DFT results

Q: What does r²SCAN give for IrGa2Sn [Cmcm] (remark: metallic, and in good metals electrons carry most of the heat)?
A: The ratio of bulk modulus to shear modulus is 2.69, the longitudinal wave speed c_L is 4.23 km s⁻¹, the sound velocity v_T (shear mode) is 2.11 km s⁻¹, the average speed of sound is 2.36 km s⁻¹, the Debye temperature is 270 K and the κ_L,min is 0.69 W/(m K).

Task: estimate the r²SCAN result for MgHfCoRh [P4mm] (remark: metallic, and in good metals electrons carry most of the heat).
Answer: ratio of bulk modulus to shear modulus 1.76, longitudinal wave speed c_L 4.72 km s⁻¹, sound velocity v_T (shear mode) 2.68 km s⁻¹, average speed of sound 2.98 km s⁻¹, Debye temperature 356 K and κ_L,min 0.90 W/(m K)

Q: What does r²SCAN give for Y2InSn3 [Cmmm] (remark: metallic, and in good metals electrons carry most of the heat)?
A: The ratio of bulk modulus to shear modulus is 2.11, the longitudinal wave speed c_L is 3.83 km s⁻¹, the sound velocity v_T (shear mode) is 2.07 km s⁻¹, the average speed of sound is 2.31 km s⁻¹, the Debye temperature is 232 K and the κ_L,min is 0.51 W/(m K).

Task: estimate the r²SCAN result for RbGe3NbO9 [P-6c2].
Answer: ratio of bulk modulus to shear modulus 1.85, longitudinal wave speed c_L 5.45 km s⁻¹, sound velocity v_T (shear mode) 3.06 km s⁻¹, average speed of sound 3.40 km s⁻¹, Debye temperature 404 K and κ_L,min 1.0 W/(m K)

Task: estimate the r²SCAN result for Sc4SiS2 [Cmcm] (remark: metallic, and in good metals electrons carry most of the heat).
Answer: ratio of bulk modulus to shear modulus 1.83, longitudinal wave speed c_L 7.01 km s⁻¹, sound velocity v_T (shear mode) 3.94 km s⁻¹, average speed of sound 4.39 km s⁻¹, Debye temperature 487 K and κ_L,min 1.2 W/(m K)

Task: estimate the r²SCAN result for CrMnSb2 [P-3m1] (remark: metallic, and in good metals electrons carry most of the heat).
Answer: ratio of bulk modulus to shear modulus 1.79, longitudinal wave speed c_L 4.14 km s⁻¹, sound velocity v_T (shear mode) 2.34 km s⁻¹, average speed of sound 2.61 km s⁻¹, Debye temperature 278 K and κ_L,min 0.63 W/(m K)

Q: What does r²SCAN give for Na5ReO6 [C2/m]?
A: The ratio of bulk modulus to shear modulus is 1.43, the longitudinal wave speed c_L is 5.20 km s⁻¹, the sound velocity v_T (shear mode) is 3.13 km s⁻¹, the average speed of sound is 3.46 km s⁻¹, the Debye temperature is 452 K and the κ_L,min is 1.2 W/(m K).

Task: estimate the r²SCAN result for Ni2Zn2Ga [C2/m] (remark: metallic, and in good metals electrons carry most of the heat).
Answer: ratio of bulk modulus to shear modulus 3.03, longitudinal wave speed c_L 5.01 km s⁻¹, sound velocity v_T (shear mode) 2.40 km s⁻¹, average speed of sound 2.70 km s⁻¹, Debye temperature 348 K and κ_L,min 1.0 W/(m K)

Task: estimate the r2SCAN+rVV10 result for ReO3F [P2/c].
Answer: ratio of bulk modulus to shear modulus 1.64, longitudinal wave speed c_L 2.48 km s⁻¹, sound velocity v_T (shear mode) 1.44 km s⁻¹, average speed of sound 1.60 km s⁻¹, Debye temperature 200 K and κ_L,min 0.53 W/(m K)

Q: What does r²SCAN give for RuZnGe4 [I4/mcm] (remark: metallic, and in good metals electrons carry most of the heat)?
A: The ratio of bulk modulus to shear modulus is 1.55, the longitudinal wave speed c_L is 5.30 km s⁻¹, the sound velocity v_T (shear mode) is 3.12 km s⁻¹, the average speed of sound is 3.46 km s⁻¹, the Debye temperature is 406 K and the κ_L,min is 1.0 W/(m K).

Q: What does r2SCAN+rVV10 give for PbSn3Te4 [Cmmm]?
A: The ratio of bulk modulus to shear modulus is 1.49, the longitudinal wave speed c_L is 3.55 km s⁻¹, the sound velocity v_T (shear mode) is 2.11 km s⁻¹, the average speed of sound is 2.34 km s⁻¹, the Debye temperature is 218 K and the κ_L,min is 0.43 W/(m K).

Q: What does r²SCAN give for Ba2Pt3Zn6 [P-62m] (remark: metallic, and in good metals electrons carry most of the heat)?
A: The ratio of bulk modulus to shear modulus is 2.71, the longitudinal wave speed c_L is 3.14 km s⁻¹, the sound velocity v_T (shear mode) is 1.56 km s⁻¹, the average speed of sound is 1.75 km s⁻¹, the Debye temperature is 189 K and the κ_L,min is 0.46 W/(m K).

Q: What does r²SCAN give for V2FePt3 [Cmmm] (remark: metallic, and in good metals electrons carry most of the heat)?
A: The ratio of bulk modulus to shear modulus is 1.84, the longitudinal wave speed c_L is 5.04 km s⁻¹, the sound velocity v_T (shear mode) is 2.83 km s⁻¹, the average speed of sound is 3.15 km s⁻¹, the Debye temperature is 387 K and the κ_L,min is 1.0 W/(m K).

Task: estimate the r²SCAN result for Na3Ca2TaO6 [Fddd].
Answer: ratio of bulk modulus to shear modulus 1.55, longitudinal wave speed c_L 6.11 km s⁻¹, sound velocity v_T (shear mode) 3.60 km s⁻¹, average speed of sound 3.99 km s⁻¹, Debye temperature 509 K and κ_L,min 1.4 W/(m K)

When Ru (P63/mmc) is measured, the longitudinal speed of sound is 6530 m/s, the transverse speed of sound is 3668 m/s (polycrystal, 293 K) and the Debye temperature is 600 K (hexagonal).
Q: What does r²SCAN give for hcp Ru [P63/mmc] (remark: metallic, and in good metals electrons carry most of the heat)?
A: The ratio of bulk modulus to shear modulus is 1.63, the longitudinal wave speed c_L is 7.05 km s⁻¹, the sound velocity v_T (shear mode) is 4.10 km s⁻¹, the average speed of sound is 4.55 km s⁻¹, the Debye temperature is 569 K and the κ_L,min is 1.5 W/(m K).

Q: What does r²SCAN give for La2CoAg [P21/m] (remark: metallic, and in good metals electrons carry most of the heat)?
A: The ratio of bulk modulus to shear modulus is 2.74, the longitudinal wave speed c_L is 3.01 km s⁻¹, the sound velocity v_T (shear mode) is 1.49 km s⁻¹, the average speed of sound is 1.67 km s⁻¹, the Debye temperature is 168 K and the κ_L,min is 0.38 W/(m K).

Task: estimate the r²SCAN result for CuInCr4S8 [F-43m].
Answer: ratio of bulk modulus to shear modulus 2.24, longitudinal wave speed c_L 5.92 km s⁻¹, sound velocity v_T (shear mode) 3.13 km s⁻¹, average speed of sound 3.50 km s⁻¹, Debye temperature 396 K and κ_L,min 0.98 W/(m K)

Task: estimate the r²SCAN result for MgZr4S8 [C2/m] (remark: metallic, and in good metals electrons carry most of the heat).
Answer: ratio of bulk modulus to shear modulus 1.64, longitudinal wave speed c_L 5.04 km s⁻¹, sound velocity v_T (shear mode) 2.92 km s⁻¹, average speed of sound 3.24 km s⁻¹, Debye temperature 345 K and κ_L,min 0.77 W/(m K)

Q: What does r²SCAN give for Sr3ScIrO6 [R-3c]?
A: The ratio of bulk modulus to shear modulus is 1.86, the longitudinal wave speed c_L is 5.72 km s⁻¹, the sound velocity v_T (shear mode) is 3.20 km s⁻¹, the average speed of sound is 3.56 km s⁻¹, the Debye temperature is 444 K and the κ_L,min is 1.2 W/(m K).

Task: estimate the r²SCAN result for Sc7Hf2 [P-31m] (remark: metallic, and in good metals electrons carry most of the heat).
Answer: ratio of bulk modulus to shear modulus 2.62, longitudinal wave speed c_L 4.25 km s⁻¹, sound velocity v_T (shear mode) 2.14 km s⁻¹, average speed of sound 2.40 km s⁻¹, Debye temperature 247 K and κ_L,min 0.57 W/(m K)

Q: What does r²SCAN give for Sr5B4TeO14 [P4/mnc]?
A: The ratio of bulk modulus to shear modulus is 2.03, the longitudinal wave speed c_L is 5.57 km s⁻¹, the sound velocity v_T (shear mode) is 3.04 km s⁻¹, the average speed of sound is 3.39 km s⁻¹, the Debye temperature is 433 K and the κ_L,min is 1.2 W/(m K).

Q: What does r²SCAN give for AgAu5Zn4 [P4/mmm] (remark: metallic, and in good metals electrons carry most of the heat)?
A: The ratio of bulk modulus to shear modulus is 6.39, the longitudinal wave speed c_L is 3.38 km s⁻¹, the sound velocity v_T (shear mode) is 1.22 km s⁻¹, the average speed of sound is 1.38 km s⁻¹, the Debye temperature is 163 K and the κ_L,min is 0.51 W/(m K).

Q: What does r²SCAN give for NaGe3P3 [Pmc21]?
A: The ratio of bulk modulus to shear modulus is 1.62, the longitudinal wave speed c_L is 4.15 km s⁻¹, the sound velocity v_T (shear mode) is 2.41 km s⁻¹, the average speed of sound is 2.68 km s⁻¹, the Debye temperature is 281 K and the κ_L,min is 0.62 W/(m K).

Q: What does r²SCAN give for Cu2Al [I4/mmm] (remark: metallic, and in good metals electrons carry most of the heat)?
A: The ratio of bulk modulus to shear modulus is 3.05, the longitudinal wave speed c_L is 5.53 km s⁻¹, the sound velocity v_T (shear mode) is 2.64 km s⁻¹, the average speed of sound is 2.97 km s⁻¹, the Debye temperature is 383 K and the κ_L,min is 1.1 W/(m K).